Computed values

interface between VPd2 and SiGe(100) / r²SCAN with HSE06 band edges (remark: this method failed its lab check) / electron barrier: 0.73 eV / hole barrier: 0.31 eV
Pnma HfSi(210) on Pnma Sr2Sn(100) / r²SCAN+rVV10 (remark: this method failed a lab check: work of separation) / work of separation: 1.17 J/m²